formula & case & method & remark & vacuum level step across the film (positive-polarization side minus negative-polarization side) [eV] \\
\hline
substrate-free ZrO$_{2}$ film with a thickness of 8 cation layers, cut parallel to the (011) plane of the polar Pca21 crystal & polar axis [001], (1×2) surface cell of 76 Å² with 1 × (F⁻ adsorbed on the P+ surface, F substituted for O on the P− surface) & r²SCAN+rVV10 & not checked against measurements; it may have no barrier to the lower form; only metastable & -0.10 \\